formula & symmetry & system & functional & remark & result \\
\hline
Rb$_2$OsO$_2$F$_4$ & C2/m, monoclinic & neutral V$_\text{Rb}$, 36-atom host supercell, chemical potentials taken from the elemental phases & r2SCAN meta-GGA & - & defect formation enthalpy ΔH$_f$ 4.76 eV \\
CaTi$_2$WO$_8$(100) slab & C2/m, monoclinic & 10.5 Å thick film & HSEsol+SOC & doubtful: it includes the strain energy of another functional's geometry & surface energy per unit area 0.65 J m-2 \\
Hf$_2$ZrTiN$_4$ & P4mm, tetragonal & C$_\text{N}$ (next to 1 Hf, 1 Ti and 4 Zr), sublattice concentration 1/16 & r2SCAN meta-GGA & - & lattice parameter along the a axis 3.175 Å; lattice parameter c 8.975 Å; mean dopant-site bond length (CN = 6) 2.218 Å; ΔV$_{atom}$/V$_{atom}$ 0.591 % \\
Ba$_2$Sr$_3$Pd(100) slab & Immm, orthorhombic & 8.8 Å thick film & HSE06 hybrid DFT & - & D(E) averaged from about 0.2 eV below to about 0.2 eV above E$_F$ 0.720 states/eV per atom \\
Ni$_2$CuAl$_4$(11-20) slab & R-3m, rhombohedral & 4.1 Å thick film & rMS-RPBEl & - & vacuum work function 4.54 eV \\
Pb$_4$CdS$_3$Te$_2$ & C2/m, monoclinic & - & SevenNet-0 (machine-learned potential) & - & average volume per atom 28.6 Å^3/atom \\
BaMgZnGa2 & I-4m2 & (100) surface, 9.1 Å film & DFT-LDA & - & vacuum work function 3.49 eV \\
LiBa$_3$Ru$_2$O$_9$ & P-3m1, trigonal & neutral V$_\text{Ba}$ (site 1 of 2), supercell of 30 atoms & r²SCAN+rVV10 & - & D(E) averaged from about 0.4 eV below to about 0.4 eV above E$_F$ 0.569 states/eV per atom \\
Al$_5$P$_2$As$_3$(100) slab & C2, monoclinic & 13.3 Å thick film & vdW-DF-cx & doubtful: it includes the strain energy of another functional's geometry & surface energy per unit area 1.66 J m-2 \\
ScCu$_2$Si & Cmcm, orthorhombic & Sb$_\text{Si}$, sublattice concentration 1/8 & r2SCAN meta-GGA & - & lattice parameter along the a axis 3.890 Å; lattice parameter b 9.551 Å; lattice parameter c 6.385 Å; mean dopant-site bond length (CN = 9) 2.695 Å; ΔV$_{atom}$/V$_{atom}$ 2.350 % \\
K$_2$Na$_2$PbO$_4$ & C2/m, monoclinic & - & HSE06 hybrid DFT & - & average volume per atom 17.0 Å^3/atom \\
RhSi$_2$ & C2/m, monoclinic & Pt$_\text{Rh}$, sublattice concentration 1/12 & SOGGA11 & doubtful: it includes the strain energy of another functional's geometry & substitution energy E$_{sub}$ 0.06 eV \\